Simulation summary

Zr6MnAg [I4/mmm] by r²SCAN => normalized volume derivative of the magnetic moment, (V/M)(dM/dV) 1.12, modulus of hydrostatic compression 92.8 GPa
ZnMnF5 (zinc manganese fluoride) [P21/c] by r2SCAN+U => average net Bader charge per Zn atom 1.56 e, average net Bader charge per Mn atom 2.06 e, average net Bader charge per F atom -0.73 e
LiNbO3-type MgTiO3 by r²SCAN => absolute value of eQV_zz/h at the titanium nucleus 16.1 MHz, highest Ti NQR frequency 3.45 MHz, Vzz at the O nucleus 2.30 ×10²¹ V/m², asymmetry parameter of the electric field gradient at O 0.85, absolute value of eQV_zz/h at the oxygen nucleus 1.42 MHz, highest O NQR frequency 0.385 MHz
ZrTa3C4 (zirconium tantalum carbide) [Pm-3m] by r²SCAN => calculated band gap including spin-orbit coupling 0.00 eV
In3Sn4Bi [Pmn21] by r²SCAN => indium 5s occupation number per atom 1.3, mean energy of the filled indium 5s states measured from the Fermi level -4.82 eV, indium 5p occupation number per atom 1.7, mean energy of the filled indium 5p states measured from the Fermi level -3.65 eV, tin 5s occupation number per atom 1.5, mean energy of the filled tin 5s states measured from the Fermi level -6.91 eV
Y2NiAs [Amm2] by r²SCAN => nearest-neighbour Ni–As distance 2.61 angstrom, nearest-neighbour Y–Ni distance 2.90 angstrom, nearest-neighbour Y–As distance 2.93 angstrom
ZnGaON [Pmc21] by r²SCAN => elastic constant C44 62.3 GPa, elastic constant C55 62.8 GPa, elastic constant C66 68.1 GPa
TlFe(PO4)2 [I-4m2] by r2SCAN+U => nearest-neighbour P–O distance 1.54 angstrom, nearest-neighbour Fe–O distance 2.18 angstrom, nearest-neighbour Tl–O distance 2.24 angstrom